With HISS, we obtain for an S vacancy with added Cl near the interface of amorphous HfO2 on monolayer WS2 (distance to interface 1 = 1.5 Å, in 1L-WS2) (remark: one site in one model; a metastable level in HSE06; includes a wider rearrangement of the stack; the same calculation in HSE06 missed its lab check) a thermodynamic charge transition level ε(+1/0) relative to the valence band maximum of monolayer WS2 of 1.62 eV.